Simulation summary

amorphous Hf76Al24 oxynitride with 50% N; r2SCAN with HSE06's shift (remark: a learned potential made the glass); calculated Tauc gap 3.30 eV; refractive index at 633 nm 2.380
amorphous GeTeS (atomic ratio Ge:Te:S = 27:28:45); r2SCAN (remark: a learned potential made the glass); static dielectric constant 9.86
amorphous Si63Sr21K16 oxide; r2SCAN with HSE06's shift (remark: a learned potential made the glass); calculated Tauc gap 6.15 eV; refractive index at 633 nm 1.554
amorphous As3Se7; r2SCAN (remark: a learned potential made the glass); static dielectric constant 9.50
amorphous Si26.2Al9.1Ca2.7O48.3N13.6; r2SCAN with HSE06's shift (remark: a learned potential made the glass); calculated Tauc gap 5.77 eV; refractive index at 633 nm 1.641
amorphous SiNOH (atomic ratio Si:N:O:H = 30:14:10:46, mass density 1.978 g cm⁻³); r2SCAN (remark: a learned potential made the glass); static dielectric constant 5.32
amorphous Si18.8Al10.5Y6.9O63.8; r2SCAN+rVV10 (remark: a learned potential made the glass); density 3.135 g/cm³; Young's modulus 92.4 GPa; mean coordination of the cations 4.60; mean bond length 1.872 Å; formation energy -3.20 eV/atom
amorphous GeSeS (atomic ratio Ge:Se:S = 32:63:5); r2SCAN+rVV10 (remark: a learned potential made the glass); density 4.038 g/cm³; Young's modulus 15.1 GPa; mean coordination 2.64; mean bond length 2.369 Å; formation energy -0.202 eV/atom
amorphous SiCN:H (20 at.% Si, 11 at.% C, 27 at.% N and 42 at.% H, mass density 2.480 g cm⁻³); r2SCAN+rVV10 (remark: a learned potential made the glass); Young's modulus 165 GPa; mean coordination 3.65; mean bond length 1.749 Å; formation energy -0.520 eV/atom; pressure 9.3 GPa
amorphous Co50Fe36B7Ta7; r2SCAN (remark: a learned potential made the glass); density 9.146 g/cm³; mean coordination 12.4; mean bond length 2.541 Å; formation energy 0.0513 eV/atom
amorphous Si27.8B7.3Zr5.2O25.1N34.6; r2SCAN with HSE06's shift (remark: a learned potential made the glass); calculated Tauc gap 3.62 eV; refractive index at 633 nm 1.912
amorphous Al14.8La9.5Si6.7Ta5.5O63.5; HSE06 (remark: a learned potential made the glass); calculated gap with tail states 5.55 eV
amorphous Ta16.7Pb8.3Ti8.3O66.7; r2SCAN+rVV10 (remark: a learned potential made the glass); density 6.991 g/cm³; Young's modulus 66.0 GPa; mean coordination of the cations 5.68; mean bond length 2.104 Å; formation energy -2.82 eV/atom
amorphous Ga20Ge18S62; r2SCAN with HSE06's shift (remark: a learned potential made the glass); refractive index at 1550 nm 2.227
amorphous Si21.9Ca18.4Al3.5O33.7N22.5; r2SCAN with HSE06's shift (remark: a learned potential made the glass); calculated Tauc gap 4.87 eV; refractive index at 633 nm 1.821
amorphous GeSbTeS (atomic ratio Ge:Sb:Te:S = 20:7:23:50); r2SCAN (remark: a learned potential made the glass); static dielectric constant 11.7
amorphous WTaB (atomic ratio W:Ta:B = 51:12:37); r2SCAN (remark: a learned potential made the glass); density 15.59 g/cm³; mean coordination 11.3; mean bond length 2.622 Å; formation energy -0.0221 eV/atom
amorphous Zn62W20Ga18 oxide; r2SCAN+rVV10 (remark: a learned potential made the glass); density 5.871 g/cm³; Young's modulus 73.6 GPa; mean coordination of the cations 4.50; mean bond length 1.934 Å; formation energy -1.87 eV/atom
amorphous Sb25Ge21Se29Te25; r2SCAN (remark: a learned potential made the glass); static dielectric constant 30.5
amorphous GeTeSeS (atomic ratio Ge:Te:Se:S = 17:23:40:20); r2SCAN+rVV10 (remark: a learned potential made the glass); density 4.217 g/cm³; Young's modulus 15.2 GPa; mean coordination 2.38; mean bond length 2.414 Å; formation energy -0.0769 eV/atom
amorphous Ge47Se53; r2SCAN+rVV10 (remark: a learned potential made the glass); density 4.691 g/cm³; Young's modulus 27.5 GPa; mean coordination 2.93; mean bond length 2.475 Å; formation energy -0.138 eV/atom
amorphous C42Si28B20N10 at 2.914 g/cm³; r2SCAN (remark: a learned potential made the glass); static dielectric constant 13.3
amorphous Si54K30P16 oxide; r2SCAN+rVV10 (remark: a learned potential made the glass); density 2.317 g/cm³; Young's modulus 35.2 GPa; mean coordination of the cations 4.74; mean bond length 2.109 Å; formation energy -2.73 eV/atom
amorphous GaTe (atomic ratio Ga:Te = 19:81); r2SCAN+rVV10 (remark: a learned potential made the glass); density 5.483 g/cm³; Young's modulus 20.5 GPa; mean coordination 2.70; mean bond length 2.730 Å; formation energy -0.0781 eV/atom